Simulation summary

compound & system & method & remark & result \\
\hline
single interstitial Co atom in a-Si2N2O & q = +2 e, Fermi level in mid-gap, arithmetic mean over the global-minimum sites of the cells & HSE06 on r²SCAN geometries & not checked against measurements; a learned potential made the glass; the guest binds to a flaw of the glass in some cells; the glass settled further in some cells & solution energy (against a free Co atom) -1.01 eV \\
gaseous SiHFBr2 & name: dibromofluorosilane & CCSD(T)//ωB97X-D3(BJ) & not checked against measurements & adiabatic electron affinity 0.63 eV; anion vertical detachment energy 2.62 eV \\
amorphous InGaZnO4 (cooled at 270 K/ps) & Ga atom (bonded to 4 O at 1.81 to 1.94 Å), defect-free, quenched sample 5 & r²SCAN & such values missed their lab check; a learned potential made the glass & quadrupole coupling C_Q of ⁷¹Ga -24.4 MHz; field-gradient asymmetry η 0.85 \\
initially bare amorphous Al2O3 surface at an adsorbed HCl coverage of 7.2 nm⁻² & removal of one surface atom as AlCl3(g), surface area of 1.11 nm² per cell & r²SCAN+rVV10 & not checked against measurements; a rebuilt layer, which a real surface needn't reach; an upper bound; one patch of a glass that a learned potential made & removal energy (at the easiest site found, with any ligands taken from the surface) 2.20 eV \\
the gas-phase dissociation BaO⁺ → Ba⁺ + O & - & ωB97M-V//ωB97X-D3(BJ) & not checked against measurements & dissociation energy at 0 K 4.27 eV \\
aqueous cleavage of the Si-H bond of Si(AsH2)(SiH3)(OH)-H (a cluster model of silicon with arsenic) by water & 3 additional explicit water molecules, pure water, associative mechanism & PBE0-D3(BJ)/SMD//B3LYP-D4 & this method missed its lab check & Gibbs energy of the reactant complex relative to the separated reactants (25 °C) 9.1 kJ/mol; Gibbs energy of the first transition state relative to the separated reactants (Si-O forms and 2 H transfers, 25 °C) 88.7 kJ/mol; Gibbs energy of the intermediate relative to the separated reactants (adduct, 25 °C) 88.7 kJ/mol; Gibbs energy of the second transition state relative to the separated reactants (Si-H breaks and H transfer, 25 °C) 87.3 kJ/mol; Gibbs energy of the product complex relative to the separated reactants (25 °C) -62.9 kJ/mol \\
hydroxylated MgO(111), with 13.1 bridging OH per nm² & band of the O-H stretch of OH bonded to three Mg (4 modes per cell) at the reacting site before the step O-H* + SiMe3(NMe2) → O-SiMe3* + HNMe2, in-plane cell area of 0.9 nm² & rev-vdW-DF2 & not checked against measurements & infrared intensity (per cell, field normal to the surface) 6.1 km/mol \\
methylated amorphous SiO2 as a model for SiOCH, with 2.8 Si–CH3 nm⁻² and 1.4 OH nm⁻² & reaction O-H* + Mo(NtBu)2(NMe2)2 → O-Mo(NtBu)2(NMe2)* + HNMe2 (Mo(NtBu)2(NMe2)2 = bis(tert-butylimido)bis(dimethylamido)molybdenum), in-plane cell area 1.45 nm², pressure of the gas 10 Pa & transition-state theory on optB88-vdW//r²SCAN+rVV10 & not checked against measurements; one patch of a glass that a learned potential made; the slab may have a lower form & Arrhenius activation energy of desorption of the gaseous product (250 °C) 0.80 eV; log10 of the rate constant of desorption of the gaseous product in s⁻¹ (250 °C) 10.5 \\